Calculated properties

In4BP2As3 in R3m by PBEsol => density of electronic states g(E) within roughly 0.2 eV on either side of the Fermi level 0.045 states/eV per atom, Hill shear modulus 28.15 GPa, E_Hill 73.95 GPa, c11 97.38 GPa, c12 49.92 GPa, c13 40.62 GPa